First-principles data

Hf2Pd2Au2InAl (P-4m2)
functional: r2SCAN
number of 5s electrons per indium atom in filled states: 1.1
occupied In 5s band center relative to the Fermi level: -6.66 eV
number of 5p electrons per indium atom in filled states: 2.6
occupied In 5p band center relative to the Fermi level: -3.50 eV
number of 3p electrons per aluminum atom in filled states: 2.5
occupied Al 3p band center relative to the Fermi level: -3.61 eV

CsBC3BrF9 (#198)
functional: r2SCAN
number of 4p electrons per bromine atom in filled states: 5.3
centre of gravity of the occupied Br 4p states with respect to the top of the valence band: -0.58 eV
number of 2p electrons per fluorine atom in filled states: 5.4
centre of gravity of the occupied F 2p states with respect to the top of the valence band: -4.62 eV

HfZr2C2 (#71)
functional: r2SCAN
number of 5d electrons per hafnium atom in filled states: 2.8
number of 4d electrons per zirconium atom in filled states: 2.8
occupied Zr 4d band center relative to the Fermi level: -2.63 eV
number of 2p electrons per carbon atom in filled states: 3.3
occupied C 2p band center relative to the Fermi level: -3.14 eV

NdCuW2O8 (#2)
functional: r2SCAN
number of 2p electrons per oxygen atom in filled states: 4.8
centre of gravity of the occupied O 2p states with respect to the top of the valence band: -4.68 eV

Ca2InSn (#11)
functional: r2SCAN
number of 5s electrons per indium atom in filled states: 1.5
occupied In 5s band center relative to the Fermi level: -5.18 eV
number of 5p electrons per indium atom in filled states: 2.9
occupied In 5p band center relative to the Fermi level: -1.56 eV
number of 5s electrons per tin atom in filled states: 1.5
occupied Sn 5s band center relative to the Fermi level: -7.13 eV

La2Rh2Sn (#127)
functional: r2SCAN
number of 5s electrons per tin atom in filled states: 1.4
occupied Sn 5s band center relative to the Fermi level: -7.57 eV
number of 5p electrons per tin atom in filled states: 2.7
occupied Sn 5p band center relative to the Fermi level: -2.52 eV

Ba5Mn5O14 (#40)
functional: r2SCAN+U
number of 5p electrons per barium atom in filled states: 5.9
centre of gravity of the occupied Ba 5p states with respect to the top of the valence band: -10.96 eV
number of 3d electrons per manganese atom in filled states: 4.9
centre of gravity of the occupied Mn 3d states with respect to the top of the valence band: -3.72 eV
number of 2p electrons per oxygen atom in filled states: 5.1
centre of gravity of the occupied O 2p states with respect to the top of the valence band: -2.53 eV

CuInZrS3 (P21/m)
functional: r2SCAN
number of 3p electrons per sulfur atom in filled states: 4.7
centre of gravity of the occupied S 3p states with respect to the top of the valence band: -3.48 eV

NbMnIrGa (#216)
functional: r2SCAN
number of 4d electrons per niobium atom in filled states: 4.3
occupied Nb 4d band center relative to the Fermi level: -3.32 eV
number of 3d electrons per manganese atom in filled states: 5.7
occupied Mn 3d band center relative to the Fermi level: -2.72 eV
number of 5d electrons per iridium atom in filled states: 7.9
occupied Ir 5d band center relative to the Fermi level: -3.90 eV

Co5Al4Si (#123)
functional: r2SCAN
number of 3d electrons per cobalt atom in filled states: 8.1
occupied Co 3d band center relative to the Fermi level: -2.10 eV
number of 3p electrons per aluminum atom in filled states: 2.3
occupied Al 3p band center relative to the Fermi level: -4.54 eV
number of 3p electrons per silicon atom in filled states: 2.9
occupied Si 3p band center relative to the Fermi level: -5.41 eV

Ba2Ag7In12 (#174)
functional: r2SCAN
number of 5p electrons per barium atom in filled states: 6.0
occupied Ba 5p band center relative to the Fermi level: -13.97 eV
number of 4d electrons per silver atom in filled states: 9.8
occupied Ag 4d band center relative to the Fermi level: -5.29 eV
number of 5s electrons per indium atom in filled states: 1.3
occupied In 5s band center relative to the Fermi level: -5.30 eV

BaMnNpO5 (C2/c)
functional: r2SCAN+U
number of 5f electrons per neptunium atom in filled states: 3.5
centre of gravity of the occupied Np 5f states with respect to the top of the valence band: -2.10 eV
number of 2p electrons per oxygen atom in filled states: 4.8
centre of gravity of the occupied O 2p states with respect to the top of the valence band: -2.93 eV

Ti2Au3Al (P2/m)
functional: r2SCAN
number of 3d electrons per titanium atom in filled states: 2.9
occupied Ti 3d band center relative to the Fermi level: -1.84 eV
number of 5d electrons per gold atom in filled states: 9.6
occupied Au 5d band center relative to the Fermi level: -5.46 eV
number of 3p electrons per aluminum atom in filled states: 2.6
occupied Al 3p band center relative to the Fermi level: -4.41 eV

CoPdSn4 (R-3m)
functional: r2SCAN
number of 5p electrons per tin atom in filled states: 2.6
occupied Sn 5p band center relative to the Fermi level: -3.73 eV

Cu (P6/mmm)
functional: r2SCAN
number of 3d electrons per copper atom in filled states: 9.8
occupied Cu 3d band center relative to the Fermi level: -2.98 eV

NiRhGe2 (#26)
functional: r2SCAN
number of 4p electrons per germanium atom in filled states: 2.7
occupied Ge 4p band center relative to the Fermi level: -3.89 eV

Ta2WGa2 (#127)
functional: r2SCAN
number of 5d electrons per tantalum atom in filled states: 4.1
occupied Ta 5d band center relative to the Fermi level: -2.83 eV
number of 5d electrons per tungsten atom in filled states: 5.0
occupied W 5d band center relative to the Fermi level: -2.49 eV
number of 4s electrons per gallium atom in filled states: 1.0
occupied Ga 4s band center relative to the Fermi level: -8.12 eV

ScMgAgGa (F-43m)
functional: r2SCAN
number of 3d electrons per scandium atom in filled states: 2.0
occupied Sc 3d band center relative to the Fermi level: -2.01 eV
number of 4d electrons per silver atom in filled states: 9.8
occupied Ag 4d band center relative to the Fermi level: -5.56 eV
number of 4s electrons per gallium atom in filled states: 1.4
occupied Ga 4s band center relative to the Fermi level: -6.64 eV

YRhSb2 (#129)
functional: r2SCAN
number of 5p electrons per antimony atom in filled states: 3.4
occupied Sb 5p band center relative to the Fermi level: -3.53 eV

TiFeGe (#62)
functional: r2SCAN
number of 3d electrons per titanium atom in filled states: 3.0
occupied Ti 3d band center relative to the Fermi level: -1.99 eV
number of 3d electrons per iron atom in filled states: 6.8
occupied Fe 3d band center relative to the Fermi level: -2.74 eV
number of 4s electrons per germanium atom in filled states: 1.4
occupied Ge 4s band center relative to the Fermi level: -9.68 eV

LiCdWF8 (#82)
functional: r2SCAN+U
number of 4d electrons per cadmium atom in filled states: 10
centre of gravity of the occupied Cd 4d states with respect to the top of the valence band: -6.79 eV
number of 5d electrons per tungsten atom in filled states: 2.9
centre of gravity of the occupied W 5d states with respect to the top of the valence band: -5.13 eV
number of 2p electrons per fluorine atom in filled states: 5.6
centre of gravity of the occupied F 2p states with respect to the top of the valence band: -4.23 eV

ScInTeO6 (#149)
functional: r2SCAN
number of 5s electrons per tellurium atom in filled states: 0.7
centre of gravity of the occupied Te 5s states with respect to the top of the valence band: -9.10 eV
number of 5p electrons per tellurium atom in filled states: 1.2
centre of gravity of the occupied Te 5p states with respect to the top of the valence band: -5.10 eV
number of 2p electrons per oxygen atom in filled states: 5.0
centre of gravity of the occupied O 2p states with respect to the top of the valence band: -2.19 eV

C17H11Br2NO2 (#2)
functional: r2SCAN+rVV10
number of 2p electrons per nitrogen atom in filled states: 3.1
centre of gravity of the occupied N 2p states with respect to the top of the valence band: -5.67 eV
number of 4p electrons per bromine atom in filled states: 5.0
centre of gravity of the occupied Br 4p states with respect to the top of the valence band: -2.67 eV

ScMgHfZr3 (#11)
functional: r2SCAN
number of 3d electrons per scandium atom in filled states: 1.8
occupied Sc 3d band center relative to the Fermi level: -1.03 eV
number of 5d electrons per hafnium atom in filled states: 3.1
occupied Hf 5d band center relative to the Fermi level: -1.45 eV
number of 4d electrons per zirconium atom in filled states: 3.2
occupied Zr 4d band center relative to the Fermi level: -1.43 eV